First-principles data

| Crystal | Symmetry | Case | Theory | Remark | Magnetic moment per atom [Bohr magnetons per atom] |
|---|---|---|---|---|---|
| CuPdPtFe | F-43m | - | PBEsol | - | 0.94 |
| Ga6Cr6Mn | Immm | - | WC | - | 0.32 |
| pyrochlore Sn2Gd2O7 | - | +5.4% shear, axes [110] and [001] | r2SCAN | - | 1.27 |
| NiPb2F6 | P-3m1 | - | MN15 | - | 0.22 |
| Ni2PdCo3 | P2/m | - | r²SCAN+rVV10 | - | 1.26 |
| MnGe2 | I4/mcm | - | HISS | - | 0.86 |
| SmRbO2 | R-3m | - | r2SCAN | - | 1.25 |
| H4MnO2Cl2 | C2/m | -3% axial strain in the [001] direction | LDA+U | not the ground state | 0.56 |
| CoNbSe2 | P-4m2 | ε_biax = +3.6% in the (001) plane | HSEsol | - | 0.17 |
| SnPtU | P-62m | +1.5% axial strain in the [1-100] direction | HSE06 | - | 1.03 |
| NiLaBaSbO6 | Cm | - | PBEsol+U | - | 0.20 |
| BaOsSbO6 | P312 | - | LDA | - | 0.15 |
| Au3CuNi8 | P-6m2 | 6 GPa | r2SCAN | doubtful | 0.39 |
| Co3CrS6 | R-3 | - | N12 | - | 0.08 |
| CdCo2AsP | I4mm | - | HISS | - | 0.32 |
| Ag7Cu2Co5 | P4/mmm | - | r2SCAN | - | 0.69 |